Simulation summary

Compound & System & Functional & Remark & Result \\
\hline
surface reaction SiH$_3$N(CH$_3$)$_2$* → SiH$_2$N(CH$_3$)$_2$* + H* on silicon-terminated CoSi$_2$(111) precovered with 1.3 iPr-amd/nm² & 1.49 nm² cell, iPr-amd: N,N'-diisopropylacetamidinate & rev-vdW-DF2 & this method missed its lab check on clean surfaces' barriers; the clean surface was searched harder than the layer; the clean surface's cell may differ in width; the clean surface's value is doubtful & difference in gas-referenced transition-state energy between the covered and clean surfaces (covered − clean) 0.79 eV \\
interstitial H in amorphous In-Ga-Zn-O with an In:Ga:Zn atomic ratio of 2:1:1 & 171-atom supercell, sample 5 & r2SCAN + transition-state theory & a learned potential made the glass; not checked against measurements & H/D isotope effect on diffusivity (D$_H$/D$_D$) at 100 °C 1.5; H/D isotope effect on diffusivity (D$_H$/D$_D$) at 200 °C 1.5; H/D isotope effect on diffusivity (D$_H$/D$_D$) at 300 °C 1.5; H/D isotope effect on diffusivity (D$_H$/D$_D$) at 400 °C 1.5 \\
α-GaN & Sr replacing Ga (SrGa), charge +1, spin 1, about Cs symmetry, nucleus: Ga with 4 N at 1.91 to 1.99 Å, 1.99 Å from the atom with the most spin, mean of 2 alike & PBEsol on HSE06 geometries & - & C$_Q$(⁶⁹Ga) 18.3 MHz; net spin within the atom's Voronoi cell -0.001 electrons \\
gas-phase ligand exchange Ir(EtCp)(CO)2 + Al(CH3)3 → Ir(CH3)(CO)2 + Al(EtCp)(CH3)2 & - & transition-state theory with Eckart tunneling on PW6B95-D3(BJ)//ωB97X-D3(BJ) & not checked against measurements & log10 k at 100 °C (high-pressure limit, k in cm³ molecule⁻¹ s⁻¹) -31.3; log10 k at 200 °C (high-pressure limit, k in cm³ molecule⁻¹ s⁻¹) -27.4; log10 k at 300 °C (high-pressure limit, k in cm³ molecule⁻¹ s⁻¹) -25.3; log10 k at 400 °C (high-pressure limit, k in cm³ molecule⁻¹ s⁻¹) -23.9 \\